Simulation summary

r²SCAN gives Hf6N4Zn (space group No. 63) a shear modulus G of 124 GPa and a Young's modulus of 311 GPa.
r2SCAN+rVV10 gives the Be2MgTe3 (1 1 0) surface (space group No. 36) an E_surf of 0.5 J/m^2.
r2SCAN+rVV10 predicts that CuPS3 (space group No. 136) has a V/N of 20 Å3/atom.
r2SCAN+D4 predicts that the (010) surface of AgHgBr3 (space group Cmc21) has an ionization energy of 6.6 eV.
r2SCAN+rVV10 gives Ag8Hg16In7Se32Tc (space group No. 1) (remark: the magnetic order is undecided) a site magnetic moment (max.) of 2.43 Bohr magnetons, a magnetic polarization J of 0.00 T, an absolute value of the spin polarization at EF of 0.00 % and a ferromagnetic stabilization energy relative to the lowest competing magnetic order of -2 meV per magnetic atom.
r²SCAN gives a neutral vacant O site in O19Os4Sr7 (space group No. 12) (O-rich) a formation enthalpy of 2.4 eV.
r²SCAN gives Mg(BF4)F (space group C2/c) a r2SCAN high-frequency relative permittivity of 1.83.
r²SCAN gives K2AuP (space group Cmcm) a net spin moment of 0.0 μB per atom.
r2SCAN+rVV10 predicts that beta′-LiO12P3Zr2 (remark: with most of the surface rearranged) has a Wulff shape elongation of 1.02, a flatness of the equilibrium crystal habit of 1.322, a percentage area of the main crystallographic form in the equilibrium habit of 30 %, a ⟨γ⟩_Wulff of 1.12 J/m^2, a nanoparticle formation energy (size 5 nm) of -2.846 eV/atom and a Wadell sphericity of the Wulff polyhedron of 0.90.
r2SCAN+rVV10 predicts that SrAu5In (space group I-4m2) has a Wulff shape elongation of 1.03, a flatness of the equilibrium crystal habit of 1, a percentage area of the main crystallographic form in the equilibrium habit of 21 %, a ⟨γ⟩_Wulff of 1.057 J/m^2, a nanoparticle formation energy (size 5 nm) of -0.306 eV/atom and a Wadell sphericity of the Wulff polyhedron of 0.97.
r2SCAN+U gives orthorhombic CrLuO3 a net spin moment of 0.0 μB per atom.
HSE gives ordered In0.25Al0.75P (space group No. 215) a V/N of 22 Å3/atom.
r2SCAN+rVV10 predicts that Nb3S6V (space group No. 182) (remark: the magnetic order is undecided) has a site magnetic moment (max.) of 1.76 Bohr magnetons, a magnetic polarization J of 0.00 T, an absolute value of the spin polarization at EF of 0.00 % and a ferromagnetic stabilization energy relative to the lowest competing magnetic order of -4 meV per magnetic atom.
r²SCAN gives the CdHfN2 (11-20) surface (space group No. 156) an ionization energy of 4.4 eV.
RPBE gives the CoLaSb2 (1 0 1) surface (space group No. 129) an E_ads(C) from RPBE of 3.121 eV, an E_ads of CH3 (RPBE) of 0.61 eV and a ΔE_C* − ΔE_CH3* from RPBE of 2.51 eV.
r²SCAN predicts that CoGa2 (space group No. 70) has a net spin moment of 0.0 μB per atom.